First-principles data

When the gas-phase dissociative electron attachment e⁻ + SnCl2(PMe3) → SnCl(PMe3)⁻ (as loosely held pieces) + Cl is calculated with ωB97M-V//ωB97X-D3(BJ) (remark: not checked against measurements; a ground state's spin is unsure), the thermochemical threshold energy at 0 K is 3.38 eV. We ran DD-r2SCAN on platinum on the silicon site (Pt(Si)) in zinc-blende SiGe [No. 216] (chemically ordered alloy, total spin moment of 2 μ_B in the 0 charge state and 1 μ_B in the -1 charge state) (remark: the same atoms are lower as another defect; the spin is unsure; the carrier changes its orbital on the way; such barriers missed their lab check, and real ones can be far lower) and found that its Marcus capture barrier (hole capture at charge -1) is 0.56 eV. When the reaction O-H* + NbCl5 → O-NbCl4* + HCl (first ligand exchange) on α-cristobalite SiO2(101) slab with 4.9 single Si–OH groups per square nanometer of surface (lateral cell size 1.63 nm²) is calculated with HSE06-D3(BJ)//r2SCAN+rVV10 with a ωB97M-V cluster correction (remark: r2SCAN+rVV10 missed its lab check on barriers), the activation barrier (from the adsorbed state) is 0.54 eV, the transition-state energy (relative to the separated reactants) is -0.64 eV, the reverse barrier (from an intermediate) is 0.50 eV and the overall barrier (largest rise from any state to a later one, desorption included) is 0.54 eV. We ran DFT-r2SCAN on polar Pca2₁ HfO2 containing Ba on 3.12% of cation sites together with compensating O-site vacancies on 1.56% of O sites ((111) film with εxx = εyy = 0% in the film plane, one Hf31BaO63 SQS supercell, homogeneous reversal, former spacer layers carrying the polarization afterwards and former polar layers acting as spacers) (remark: the same calculation in r2SCAN+rVV10 missed its lab check; another path to the same state is lower; real films switch at far lower fields) and found that its intrinsic coercive field from the path's steepest slope (forward) is 12.6 MV/cm and its intrinsic coercive field from the path's steepest slope (backward) is 9.3 MV/cm. We ran PBEsol ΔSCF on r2SCAN geometries on an Al atom (bonded to 5 O at 1.74 to 2.14 Å; 5.4 Å into the amorphous Al2O3 from the electrode's outer plane) in a stack of TaN(001)/a-Al2O3/TaN(001) MIM structure with 4.8 added oxygen atoms per nm² (remark: atoms' shifts narrowly missed their lab check; one small model of the interface; the stack has a lower, rebuilt form; the shift's zero is unsure by a few tenths of an eV; the frozen core made Al's shifts 12% off in test molecules) and found that its core-level Al 2p binding-energy shift (relative to the mean line 3 to 5.5 Å from the metal in the amorphous Al2O3) is 0.53 eV, its initial-state part of the Al 2p shift (relative to the mean line 3 to 5.5 Å from the metal in the amorphous Al2O3) is 0.51 eV and its final-state (screening) part of the Al 2p shift (relative to the mean line 3 to 5.5 Å from the metal in the amorphous Al2O3) is 0.02 eV. When Fe substituting for Al at the (111) antiphase boundary in Al3Sc [No. 221] (rigid-body shift (1/2)[1-10]) is calculated with PBEsol on r2SCAN geometries (remark: not checked against measurements), the segregation energy (on the site nearest the fault plane, negative if bound) is 0.201 eV and the segregation energy (on the lowest site near the fault, negative if bound) is -0.174 eV. When the reaction Ir(OH)2(g) + e⁻ → Ir(OH)(g) + OH⁺(g) + 2e⁻ is calculated with B2GP-PLYP-D3(BJ)//ωB97X-D3(BJ) (remark: not checked against measurements; a ground state's spin is unsure), the thermochemical threshold energy at 0 K is 16.84 eV. When HF-mediated Si–O bond hydrolysis in SiF3–OSiH3 (SiO2 cluster model) in water (3 extra explicit H2O, [etchant] = 1 M, associative pathway) is calculated with r2SCAN-D4/SMD//B3LYP-D4 (remark: this method missed its lab check), the Gibbs energy of the reactant complex relative to the separated reactants (25 °C) is 23.6 kJ/mol, the Gibbs energy of the first transition state relative to the separated reactants (Si-O forms, 25 °C) is 35.7 kJ/mol, the Gibbs energy of the first intermediate relative to the separated reactants (adduct, 25 °C) is 8.6 kJ/mol, the Gibbs energy of the second transition state relative to the separated reactants (2 H transfers, 25 °C) is 15.6 kJ/mol, the Gibbs energy of the second intermediate relative to the separated reactants (adduct, 25 °C) is 8.8 kJ/mol and the Gibbs energy of the third intermediate relative to the separated reactants (adduct, 25 °C) is 29.3 kJ/mol. When gaseous SnBrI2 (name: bromodiiodotin) is calculated with ωB97X-D3(BJ), the harmonic wavenumber (mode 1 of 6 in ascending order) is 52 cm-1, the harmonic wavenumber (mode 2 of 6 in ascending order) is 59 cm-1, the harmonic wavenumber (mode 3 of 6 in ascending order) is 76 cm-1, the harmonic wavenumber (mode 4 of 6 in ascending order) is 196 cm-1, the harmonic wavenumber (mode 5 of 6 in ascending order) is 235 cm-1 and the harmonic wavenumber (mode 6 of 6 in ascending order) is 268 cm-1. We ran DFT-r2SCAN on an O atom (bonded to 2 In and 2 Zn; 3.59 Å from the defect) (the higher in shift of 2 such) at interstitial H (charge +1; as a hydroxyl; nearest metals Zn at 2.6 Å, In at 2.8 Å, Zn at 2.8 Å, In at 2.9 Å and Ga at 3.0 Å) in amorphous In-Ga-Zn oxide (In:Ga:Zn = 5:1:3) (remark: not checked against measurements; a learned potential made the glass; includes a lasting rearrangement of the glass; without the cell's charged background, about 0.2 eV higher per unit of positive charge; with the core hole its sign may differ) and found that its initial-state O 1s binding-energy shift (relative to its element's mean in the defect-free film) is 0.14 eV and its initial-state O 1s binding-energy shift (relative to the same atom without the defect) is -0.12 eV. We ran DFT-HSE06 on an intact O2 molecule in the interstitial space of amorphous In–Ga–Zn oxide (In/Ga/Zn = 5/1/6) (at a site beside a void where it rests at charge 0 as a triplet O2 molecule, with O bonded to Zn at 2.33 Å, and O bonded to In at 2.56 Å) (remark: a learned potential made the glass; not checked against measurements, and a related check on crystals missed; one site in one model; includes a lasting rearrangement of the glass) and found that its transition level below conduction band (0/-1) is 0.73 eV and its transition level below conduction band (-1/-2) is 0.27 eV. We ran ωB97X-D3(BJ) on the insertion channel of the gas-phase SiCl2 + SiHCl3 reaction leading to SiHCl2SiCl3 and found that its reaction entropy at 298 K and 1 bar is -163.3 J/(mol K) and its zero-point contribution to the reaction enthalpy is 5.1 kJ/mol. We ran DFT (LDA) on planar-constrained hexagonal h-GaN doped with Zr on 18.8% of cation sites and charge-balanced by 6.25% cation vacancies (unstressed, disorder represented by a single Ga36Zr9N48 quasirandom cell) (remark: not checked against measurements) and found that its energy relative to the wurtzite phase is 267.5 meV per formula unit. We ran rev-vdW-DF2 on CH3C on CH3C-precovered Rh(111) (precoverage 6.0 nm⁻²) (lateral cell area: 1.01 nm²) (remark: this method missed its lab check on clean surfaces) and found that its formation energy (against CH4(g) and H2(g)) is 1.21 eV and its change in adsorption energy from the clean surface (positive if weaker) is 0.38 eV. When the gas-phase reaction CH2Cl2 → CHCl2 + H is calculated with CCSD(T)//PBE0-D3(BJ), the bond dissociation enthalpy at 298 K is 401.6 kJ/mol. We ran LAK on r2SCAN geometries on Bi-doped SnO2 (P42/mnm, 2.08% of Sn sites substituted, 5.7×10²⁰ cm⁻³) (neutral dopants in a periodic supercell, undoped r2SCAN lattice parameters, without SOC) (remark: not checked against measurements) and found that its shift of the valence band edge on doping (aligned at the host's cores) is -0.009 eV, its spectral weight kept by the valence band edge is 99 %, its share of the valence band edge on Bi is 0.0 % and its spin splitting of the valence band edge (minority minus majority) is 0.011 eV.